According to r2SCAN, MgCd3S4 (I-42m) (remark: without LO-TO splitting) has a highest zone-center phonon of 340 cm-1.

At the OFR2 level, Pb3WO6 (C2/m) shows an electron effective mass of 0.58 m_e.

At the PBEsol level, RbLiGa<sub>2</sub>S<sub>4</sub> (I-4) ((100)-plane biaxial strain: +2%) shows an energy relative to the unstrained cell of 2.951 meV/atom and a mean in-plane stress, positive in tension of 0.994 GPa.

According to LDA, K<sub>2</sub>ZnSe<sub>2</sub> (Ibam) has a formation energy of -1.06 eV/atom.

According to PBEsol, InAl<sub>2</sub>P<sub>2</sub>As (Cm) has a longitudinal speed of sound in a polycrystal of 5.846 km/s, a transverse speed of sound in a polycrystal of 3.233 km/s and an elastic Debye temperature of 378.4 K.

According to PBEsol, InGa<sub>3</sub>P<sub>2</sub>As<sub>2</sub> (Pm) has a formation energy of -0.28 eV/atom.

According to B1WC, Sr<sub>2</sub>CdI<sub>6</sub> (P-31m) (external pressure of 1.5 GPa) has a calculated smallest direct gap of 3.200 eV.

According to optB88-vdW, ZrTiPbS<sub>2</sub> (Cmcm) has a density of states within about 0.2 eV of the Fermi level of 0.679 states/eV per atom.

According to r2SCAN, SrThCl6 (R-3) (+2.25% shear strain between [11-20] and [0001]) (remark: without LO-TO splitting) has a highest zone-center phonon of 302 cm-1.

According to optB88-vdW, TiPtSSe3 (Pm) has a formation energy of -0.82 eV/atom.

According to PET-MAD-S 1.6 (machine-learned potential), Ti<sub>3</sub>Sn (Pm-3m) (+1% strain applied along the [111] axis) (remark: without LO-TO splitting) has a highest zone-center phonon of 254 cm-1.

According to r2SCAN, Ir<sub>10</sub>CoNi (I4/mmm) has a density of 20.60 g/cm³, a mean distance to the nearest neighbour of 2.654 Å, a lattice constant a of 3.832 Å, a lattice constant c of 22.39 Å, a mean distance from Ni to its 12 nearest neighbours of 2.639 Å and a mean distance from Co to its 12 nearest neighbours of 2.639 Å.

According to PBEsol, Al<sub>3</sub>NPAs (Imm2) has a lowest optical phonon at the zone centre (negative if imaginary) of 95.78 cm⁻¹, a mean lattice thermal conductivity at 300 K of 19.92 W/(m K) and a mean lattice thermal conductivity at 300 K with a single isotope of each element of 19.92 W/(m K).

According to r2SCAN, ordered Al<sub>0.75</sub>Ga<sub>0.25</sub>O (P1) has a density of 3.013 g/cm³, a mean distance to the nearest neighbour of 1.805 Å, a lattice constant a of 5.004 Å, a lattice constant b of 5.006 Å, a lattice constant c of 5.650 Å and a mean distance from Ga to its 3 nearest neighbours of 1.938 Å.

At the PBEsol level, LiInS (Cmcm) (remark: without LO-TO splitting) shows a highest zone-center phonon of 297 cm-1.

According to PBEsol, VTl<sub>2</sub>F<sub>4</sub> (I4/mmm) (under biaxial strain of +2.4% in the (001) plane, other dimensions fixed) has a magnetic moment of 0.40 μB/atom.